Task: estimate the HSE06 hybrid DFT result for C10H10CuN2O4 [P-1].
Answer: computed bandgap energy 3.87 eV

Task: estimate the HSE06 hybrid DFT result for KBC4N4 [I41/a].
Answer: computed bandgap energy 7.85 eV

Task: estimate the HSE06 hybrid DFT result for Rb2TlCuF6 [Fm-3m, #225].
Answer: computed bandgap energy 0.77 eV

Task: estimate the HSE06 hybrid DFT result for AsI [C2/m, #12].
Answer: computed bandgap energy 1.36 eV

Task: estimate the r2SCAN meta-GGA result for Sc6Zn2In [Immm].
Answer: computed bandgap energy 0.00 eV

Q: What does HSE06 hybrid DFT give for CsLiCeCl6 [P-31c, #163]?
A: The computed bandgap energy is 3.29 eV.

Q: What does HSE06 hybrid DFT give for BiSb9 [Cm, #8]?
A: The computed bandgap energy is 0.00 eV.

Task: estimate the r2SCAN+U result for Na3CoIn3O8 [R-3m, #166].
Answer: computed bandgap energy 1.55 eV